DFT results

| Compound | Space group | expt. | Functional | Result |
|---|---|---|---|---|
| RbCa2InBr6 | P2_1/m, no. 11 | - | r2SCAN+rVV10 | density ρ 3.94 g/cc; decomposition energy (negative if stable) 4 meV/atom; atomization energy per atom 3.62 eV/atom |
| Cs3Fe2Ti2O8 | P-4, no. 81 | - | DFT (PBE) | density ρ 3.95 g/cc; decomposition energy (negative if stable) 18 meV/atom; atomization energy per atom 5.28 eV/atom; DOS at EF 0.41 per eV per atom |
| CuCl2 (cupric chloride) | I-42d, no. 122 | CuCl2 (C2/m): cohesive energy = 192.4 kcal/mol (298 K); CuCl2 (tolbachite, C2/m): density = 3.42 g/cm³ (X-ray) | r2SCAN+rVV10 | density ρ 3.25 g/cc; decomposition energy (negative if stable) 105 meV/atom; atomization energy per atom 2.95 eV/atom |
| CeNi2Al5 | Immm, no. 71 | - | DFT (PBE) | density ρ 4.86 g/cc; decomposition energy (negative if stable) -8 meV/atom; atomization energy per atom 4.45 eV/atom; DOS at EF 0.75 per eV per atom |
| Hf4Ta2N5 | R-3m, no. 166 | - | DFT (r2SCAN) | density ρ 14.32 g/cc; atomization energy per atom 7.54 eV/atom; DOS at EF 0.36 per eV per atom |
| FeRuO3 | Pc, no. 7 | - | r2SCAN+U | density ρ 6.74 g/cc; DOS at EF 0.086 per eV per atom |
| LiCuO2 | C2/m, no. 12 | - | DFT (r2SCAN) | density ρ 4.58 g/cc; decomposition energy (negative if stable) 26 meV/atom; atomization energy per atom 4.04 eV/atom |
| ThTeI2 | C2/m, no. 12 | - | r2SCAN+D4 | density ρ 6.72 g/cc; decomposition energy (negative if stable) 1 meV/atom |